First-principles data

Task: estimate the GGA-PBEsol result for a neutral W antisite on the Te site (WTe) (site 2 of 3) in WMoSeTe3 (No. 156) (supercell size: 24 atoms) (remark: doubtful).
Answer: net magnetic moment of the simulation cell (spin only) 0.000 μ_B

Task: estimate the r²SCAN result for the (010) surface of ordered Hf0.5Ti0.5Si2 (No. 38) (t_film = 7.2 Å).
Answer: workfunction 4.59 eV

Q: What does GGA-PBE give for CoRuAl2 (No. 225)?
A: The lattice parameter a is 5.869 angstrom.

Task: estimate the HSE06 result for ScGe2SbSe5 (P3m1).
Answer: calculated electronic band gap 0.86 eV

Q: What does HSE06@PBE give for a (010) thin film of zirconium oxide (film thickness ~10 Å)?
A: The valence band maximum below the vacuum level is 8.20 eV.

Task: estimate the revPBE result for the (110) surface of NiH (Fm-3m) (15.8 Å film).
Answer: workfunction 3.97 eV

Experimentally, bulk CuSc (CsCl type, Pm-3m) has a band gap of 0 eV (a metal, no gap).
Q: What does GGA-PBEsol give for the (010) surface of CuSc (No. 63) (t_film = 14.8 Å)?
A: The calculated electronic band gap is 0.00 eV.

Q: What does HSEsol give for Zn5Se4Te (I-4m2)?
A: The calculated largest eigenvalue gap in the neighborhood of the Fermi level is 2.038 eV and the calculated occupied-unoccupied gap is 2.038 eV.

Task: estimate the GGA-PBE result for Cd9TeSe8 (No. 160) (far configuration).
Answer: defect pairing energy (negative when pairing is favourable) -0.030 eV

Q: What does HSE06 give for Al6O (No. 166)?
A: The calculated electronic band gap is 0.00 eV.

Task: estimate the r²SCAN result for the (11-20) surface of NiAs-type SnCu (No. 194) (t_film = 8.2 Å).
Answer: average DOS within approximately ±0.2 eV of the Fermi level 0.418 states/eV per atom

Task: estimate the r²SCAN+D4 result for the (11-20) surface of ordered AlP0.5As0.5 (No. 160) (t_film = 7.9 Å).
Answer: calculated smallest direct gap 1.850 eV